Simulation summary

| formula | symmetry | theory | electronic density of states near the Fermi level (within about 0.2 eV) [states/eV per atom] |
|---|---|---|---|
| monoclinic Ag2 Al5 Cu2 Ni1 | Cm, monoclinic | LDA | 0.241 |